DFT results

crystal	symmetry	case	functional	remark	result
monoclinic HfO2	P21/c	interstitial Ir, net spin 2 μB at charge +5 and 1 μB at charge +4	HSE	an unsure charge correction; the host itself traps this carrier about as well	transition level above valence band (+5/+4) 0.02 eV; transition level below conduction band (+5/+4) 5.70 eV
(101) surface of α-cristobalite SiO2 with a single-silanol density of 4.9 nm⁻²	-	C atom (in a molecule with no bond to the surface; bonded to 3 H and C; one of 2 alike) of intact adsorbed 3-hexyne, coverage 0.61 × 10¹⁴ cm⁻²	r2SCAN on r2SCAN+rVV10 geometries	-	Bader charge of C (ground state) 0.01 e; Bader charge of C (with the core hole, counting its charge) -1.09 e; adsorbate's gain of Bader electrons with the core hole (which overstates the charge transfer) 0.04; range of the initial-state C 1s shifts over the like atoms (highest less lowest) 0.21 eV
gaseous ZrCp2	-	name: bis(cyclopentadienyl)zirconium	ωB97M-V without VV10//ωB97X-D3(BJ)	not checked against measurements	mean static electronic polarizability 23.1 Å³
clean TiN(100)	-	bis(ethylcyclopentadienyl)ruthenium adsorbed on a full inhibitor layer of 1,3-dimethylimidazol-2-ylidene (bound by IMe → C5H7N2* + ½ H2; 3.4 per nm²), less one molecule per cell,, A = 1.78 nm² per cell	transition-state theory on r2SCAN+rVV10	not checked against measurements; with estimated vibrations	Arrhenius activation energy of molecular desorption (250 °C) 0.86 eV; log10 of the prefactor of molecular desorption in s⁻¹ (250 °C) 18.2; log10 of the rate constant of molecular desorption in s⁻¹ (150 °C) 7.9; log10 of the rate constant of molecular desorption in s⁻¹ (250 °C) 9.9; log10 of the rate constant of molecular desorption in s⁻¹ (350 °C) 11.2
Si(100)-(2×1) with Br-saturated dimers (1 Br on each dimer Si)	-	recoil ejection of Br from the surface, PKA: outermost Br with 1 Br–Si bond to the surface, E_PKA = 4.879 eV, direction: outward normal, cell: 1.18 nm², temperature: 0 K, one trajectory	r2SCAN molecular dynamics	-	magnetic moment within the Br's atomic spheres (at 16.14 fs) 0.00 μB; magnetic moment within the Br's atomic spheres (at 34.81 fs) 0.00 μB; magnetic moment within the Br's atomic spheres (at 53.45 fs) 0.00 μB; magnetic moment within the Br's atomic spheres (at 81.28 fs) 0.00 μB; magnetic moment within the Br's atomic spheres (at 121.02 fs) 0.46 μB
a free-standing (010) film of 4 cation layers cut from polar orthorhombic (Pca21) ZrO2	-	polar axis c, bare	PBEsol on r2SCAN+rVV10 geometries	not checked against measurements	surface energy (mean of both faces) 1.69 J/m2; energy relative to the bulk monoclinic (P21/c) phase 759.7 meV per cation; energy of the crystal that it was cut from relative to the bulk monoclinic (P21/c) phase 52.3 meV per cation; magnitude of the difference between its faces' vacuum levels 0.00 eV
2-atom Bi nucleus on a Ta(110) substrate	-	lowest-energy structure lying parallel to the surface	r2SCAN+rVV10	-	shortest Bi-Bi distance within the cluster 3.20 Å; shortest distance to a surface Ta atom 2.86 Å; net Bader charge on the cluster -0.83 e; net Hirshfeld spin moment on the cluster 0.0 μB; adhesion energy against the free cluster frozen in this shape (positive if bound) 6.99 eV
ruthenium dioxide	P4_2/mnm	H trapped at a vacancy of Ru, nearest neighbors of H: 1 O	r²SCAN	run without spin, though r2SCAN would give the crystal moments	Bader charge of H 0.68 e; Bader volume of H 2.0 Å³
reduced-density amorphous InGaZnO4 (ρ = 4.75 g cm⁻³)	-	O atom (bonded to 2 In and 2 Zn; 3.69 Å from the defect) at an O vacancy holding one H (charge +1; as H on metal; the missing O was bonded to 2 In and 1 Ga; nearest metals Ga at 1.9 Å, In at 2.4 Å, In at 2.9 Å, Zn at 3.3 Å and Zn at 4.0 Å)	r²SCAN	not checked against measurements; a learned potential made the glass; without the cell's charged background, about 0.2 eV higher per unit of positive charge; with the core hole its sign may differ	initial-state O 1s binding-energy shift (relative to its element's mean in the defect-free film) 0.39 eV; initial-state O 1s binding-energy shift (relative to the same atom without the defect) 0.12 eV
the reaction SiH4* → SiH3* + H* on Si-terminated tetragonal MoSi2(112) precovered with 12.1 O per nm²	-	1.24 nm² cell	harmonic transition-state theory on optB88-vdW//rev-vdW-DF2	the same calculation in rev-vdW-DF2 missed its lab check on clean surfaces' barriers; the surface itself rearranges; the layer has a lower arrangement that the search missed; the barrier may be too high, as the path starts above the reactants' lowest state; the layer rearranges into a higher form than its reference, and a lower one may exist; may include a further rebuilding of the surface	log10 of the forward rate constant in s⁻¹ (200 °C) -3.6; log10 of the forward rate constant in s⁻¹ (300 °C) -0.8; log10 of the forward rate constant in s⁻¹ (400 °C) 1.1; log10 of the backward rate constant in s⁻¹ (300 °C, per site at unit coverages) 3.1
amorphous Ga-Zn oxide (Ga:Zn = 1:2)	-	Zn atom (bonded to 4 O at 1.89 to 2.05 Å) (the higher in coupling of 2 such), defect-free, quenched sample 1	HSE06 on r2SCAN geometries	such values missed their lab check; a learned potential made the glass; the sign means little, as η is near 1	quadrupole coupling C_Q of ⁶⁷Zn -28.0 MHz
the gas-phase dissociative ionization e⁻ + MoCl4(PMe3) → MoCl3(PMe3)⁺ + Cl + 2 e⁻	-	-	B2GP-PLYP-D3(BJ)//ωB97X-D3(BJ)	not checked against measurements	thermochemical threshold energy at 0 K 9.88 eV
clean GaAs(001)-β2(2×4)	-	reaction SiH4(g) → SiH3* + H* (dissociative adsorption) at the two atoms of one dimer (bare As and bare As), at a top dimer, A_cell = 2.55 nm²	RPBE//r2SCAN+rVV10	not checked against measurements	adsorption energy before reaction (negative if bound) 0.16 eV; reaction energy (from the separated reactants to the product) 0.87 eV
the gas-phase reaction WCl5 + Si(NH2)3 → WCl4 + SiCl(NH2)3	-	second reactant: a molecular model of a K centre, which is a threefold Si with an unpaired electron; surface modeled: silicon nitride	ωB97M-V//ωB97X-D3(BJ)	not checked against measurements; the pair has a much lower bound form, so the molecule may stay on the site instead; strong spin-orbit coupling is left out	reaction enthalpy at 298 K -263.3 kJ/mol; Gibbs energy of reaction at 100 °C and 1 bar -261.5 kJ/mol; Gibbs energy of reaction at 200 °C and 1 bar -260.7 kJ/mol; Gibbs energy of reaction at 300 °C and 1 bar -259.8 kJ/mol; Gibbs energy of reaction at 400 °C and 1 bar -258.8 kJ/mol
gas-phase reaction CH2C(NH2)NH2 → CH2C(NH)NH2 + H	-	-	a collision-limit estimate on r2SCAN-D4//PBE0-D3(BJ) with Lindemann falloff	not checked against measurements	log10 of an upper bound on the rate constant in s⁻¹ (300 °C, in 100 Pa of N2) -13.6
CrO2Cl + NH2 dissociation channel of the isolated CrO2Cl(NH2) molecule	-	-	ωB97M-V//ωB97X-D3(BJ)	not checked against measurements; unsure, as CCSD(T) disagrees; the double hybrid and the other functionals disagree	bond dissociation energy at 0 K 2.70 eV
a Ga vacancy near the interface of Al2O3 on GaN(0001)	-	4.2 Å into the GaN from interface 2, the N face, (000-1), of GaN against Al2O3, at a site bonded to 4 N	r²SCAN	one site in one model; a metastable level in HSE06; the defect moves or rebonds away from this site; includes a wider rearrangement of the stack; not converged with the cell's size; a broken-symmetry spin state; the same calculation in HSE06 missed its lab check	transition level above valence band of GaN (+2/+1) 0.18 eV
In-Ga-Zn oxide (amorphous, 4:1:1 metal atomic ratio)	-	In atom (with a share of the trapped electrons; neighbours O at 2.11, 2.14, 2.26 and 2.35 Å; H at 2.25 Å; nearest metal In at 2.90 Å; 1.99 Å from the defect) at an O vacancy holding one H (charge -1; as H on metal; the missing O was bonded to 4 In; nearest metals In at 1.8 Å, In at 2.0 Å, In at 2.6 Å, In at 2.8 Å and In at 3.4 Å)	r²SCAN	not checked against measurements; a learned potential made the glass; it may ionize in a larger cell; metals trap two of the electrons, and in HSE06 such forms are almost never as stable as charge +1; without the cell's charged background, about 0.2 eV higher per unit of positive charge; with the core hole its sign may differ	initial-state In 1s binding-energy shift (relative to its element's mean in the defect-free film) 0.21 eV; initial-state In 1s binding-energy shift (relative to the same atom without the defect) 0.15 eV
the reaction AlCpI* → AlI* + (Cp)* on Al-terminated Al3Ta(110)	-	-	r2SCAN+rVV10//rev-vdW-DF2	the same calculation in rev-vdW-DF2 missed its lab check	activation barrier from the adsorbed reactant 0.76 eV
reaction in which H3PO4 cleaves the Hf–N bond of Hf(OH)3-NHHf(OH)3, a model fragment of an oxidised hafnium nitride surface, in an aqueous medium	-	with 3 more explicit water molecules and 1 mol dm⁻³ etchant, entering group attaches to the metal first, not the most favourable route found	ωB97M-V/SMD//B3LYP-D4	this method missed its lab check; rough, as a constrained structure stands in for a saddle; the metal has fewer neighbors than in many solids, so may react far more easily than its film; the metal may hold too few waters; ωB97M-V's barriers on metals are below measured ones; forms with a further bridge, which can be much lower, were left out	Gibbs energy barrier at 25 °C (largest rise from the reactants or any minimum reached first) 67.6 kJ/mol
bond scission of adsorbed CH3NHCHC that gives CH2NHCHC* and H* on nickel (111)	-	-	harmonic transition-state theory on r2SCAN+rVV10//rev-vdW-DF2	the same calculation in rev-vdW-DF2 missed its lab check on barriers	log10 of the forward rate constant in s⁻¹ (200 °C) 4.7; log10 of the forward rate constant in s⁻¹ (300 °C) 6.2; log10 of the forward rate constant in s⁻¹ (400 °C) 7.3; log10 of the backward rate constant in s⁻¹ (300 °C, per site at unit coverages) 8.1
otherwise uncovered Si0.5Ge0.5(001)-2×1, commensurate with the silicon lattice at −2.0% strain	-	reaction Si2H5* → SiH(SiH3)* + H* (decomposition of an adsorbed fragment; the group's H moves to a surface Si atom that is three or more bonds from its site, and its Si atom bonds to a surface Si atom that is bonded to its site) at the two atoms of one dimer (Si-Si2H5 and Si-H), A = 2.36 nm² per surface cell	HSE06-D3(BJ)//r2SCAN+rVV10	not checked against measurements; one random arrangement of the alloy	reaction energy 0.38 eV
bond scission step SiH2Cl2* → SiHCl2* + H* on the Co/Si-terminated (100) facet of CoSi at an initial coverage of 8.5 Cl* per nm²	-	in-plane cell area 1.17 nm²	optB88-vdW//rev-vdW-DF2	not checked against measurements; the surface itself rearranges; it may split as it lands; the layer rearranges into a higher form than its reference, and a lower one may exist; the products may have a lower form, or attract	reaction energy (each species adsorbed separately) 1.34 eV
clean NiAl(110)	-	surface Ni atom (bonded to 6 Al and 4 Ni, and to Ti of the adsorbate; 0.2 Å below the adsorbate-free surface's top heavy atom) beside intact adsorbed TiCl4, coverage 1.08 × 10¹⁴ cm⁻²	RPBE ΔSCF on r2SCAN+rVV10 geometries	its lab check passed, but had no case like this	core-level Ni 2p3/2 binding energy (from the Fermi level, calibrated to one measured line) 853.43 eV; core-level Ni 2p3/2 binding-energy shift (relative to the substrate's own line) 0.55 eV
gaseous RhO2⁻	-	singlet, anion of: rhodium dioxide	ωB97X-D3(BJ)	-	Rh-O distance (center to ligand) 1.695 Å; O-Rh-O angle 157 degrees
bare W(110) versus amorphous Si3N4 with 4.3 NH2 and 4.3 NH per nm²	-	initial uptake of Si2Cl6 after the inhibitor aniline (100 Pa; a layer with a one-molecule gap in each cell wherever it stays), precursor pressure of 10 Pa	transition-state theory on optB88-vdW//r2SCAN+rVV10 (no better than guessing on published processes)	r2SCAN+rVV10 missed its lab check on sticking probabilities; first steps on ideal surfaces, not a film's selectivity; one patch of a glass that a learned potential made; the slab has a lower form; this approach missed its lab check on selectivity; uptake on W(110) may be too high	log10 of the uptake rate on W(110) over that on Si3N4 (250 °C) 0.9; log10 of the uptake rate on W(110) over that on Si3N4 (400 °C) 2.1; log10 of the uptake rate on W(110) over that on Si3N4 (550 °C) 2.7
amorphous In-Ga oxide (In:Ga = 2:1)	-	Ga atom (bonded to 5 O at 1.87 to 2.32 Å), defect-free, quenched sample 2	r2SCAN with semicore states	such values missed their lab check; a learned potential made the glass	quadrupole coupling C_Q of ⁷¹Ga 24.3 MHz
gas-phase dissociation NiCp(allyl)⁺ (rearranged) → NiCp + allyl⁺	-	-	ωB97M-V//ωB97X-D3(BJ)	not checked against measurements	dissociation energy at 0 K 4.08 eV
polar orthorhombic (Pca21) Hf0.5Zr0.5O2 with Sc on 12.5% of the cation sites and Nb on 12.5% of the cation sites	-	fully relaxed at zero stress, one Hf12Zr12Sc4Nb4O64 special quasirandom structure, uniform switching path that exchanges the polar and spacer layers	r²SCAN	not checked against measurements	energy of the reversed state relative to the start, with the dopants left in place 2.2 meV per formula unit; spontaneous polarization (half the charge switched along c) 52.2 μC/cm²
intermediate species in the vapor-phase ligand exchange of AlF3 with Al(C2H5)3 producing Al(C2H5)F2 and Al(C2H5)2F	-	singlet state, after bond formation but before bond cleavage	PW6B95-D3(BJ)//ωB97X-D3(BJ)	not checked against measurements	enthalpy at 298 K relative to the separated reactants -168.2 kJ/mol
a-Ga-Zn-O (cation ratio Ga:Zn = 1:5)	-	O atom (bonded to 1 Ga and 3 Zn; to 4 Zn without the defect; 2.51 Å from the defect) at an O vacancy holding one H (charge -1; as H on metal; the missing O was bonded to 4 Zn; nearest metals Zn at 1.8 Å, Zn at 1.8 Å, Zn at 2.2 Å, Zn at 2.7 Å and Zn at 3.3 Å)	r²SCAN	not checked against measurements; a learned potential made the glass; metals trap two of the electrons, and in HSE06 such forms are almost never as stable as charge +1; without the cell's charged background, about 0.2 eV higher per unit of positive charge; with the core hole its sign may differ	initial-state O 1s binding-energy shift (relative to its element's mean in the defect-free film) -0.10 eV; initial-state O 1s binding-energy shift (relative to the same atom without the defect) -0.11 eV
gas-phase reaction Ru(EtCp)(dmpd) + C6H5OH → Ru(OC6H5)(EtCp) + Hdmpd	-	second reactant: a molecular model of a phenolic hydroxyl; surface modeled: an oxidised carbon mask, or a resist; Hdmpd: 2,4-dimethyl-1,3-pentadiene, dmpd: 2,4-dimethylpentadienyl	transition-state theory with Eckart tunneling on ωB97M-V//ωB97X-D3(BJ)	not checked against measurements; part of the path wasn't followed, so the barrier may be higher	log10 of the reaction probability per collision (100 °C, high-pressure limit) -17.8; log10 of the reaction probability per collision (200 °C, high-pressure limit) -14.6; log10 of the reaction probability per collision (300 °C, high-pressure limit) -13.3; log10 of the reaction probability per collision (400 °C, high-pressure limit) -12.3